With r²SCAN, we obtain for trigonal Ag<sub>2</sub>NaRbSe<sub>2</sub> (space group P-3m1) a conduction-band effective mass of 0.08 m₀.
With SCAN+rVV10, we obtain for hexagonal TlY<sub>2</sub>RbSe<sub>4</sub> (space group P-6m2) a conduction-band effective mass of 0.70 m₀.
Calculations on tetragonal AgCu<sub>3</sub>Cl<sub>4</sub> (space group I-42m) with OFR2 yield a conduction-band effective mass of 0.21 m₀.
Calculations on tetragonal ZnTl<sub>2</sub>SiTe<sub>4</sub> (space group I-42m) with r²SCAN yield a conduction-band effective mass of 0.46 m₀.
With r²SCAN, we obtain for tetragonal AlHg<sub>2</sub>AgS<sub>4</sub> (space group I-42m) a conduction-band effective mass of 0.14 m₀.
With PBEsol, we obtain for trigonal LuBaO<sub>6</sub>I (space group P312) a conduction-band effective mass of 0.58 m₀.
With AM05, we obtain for PbCd2S3 (space group Imm2) (remark: doubtful) a conduction-band effective mass of 0.68 m₀.
Calculations on Ca4BaTe5 (space group I4/mmm) with r2SCAN+rVV10 yield a conduction-band effective mass of 0.37 m₀.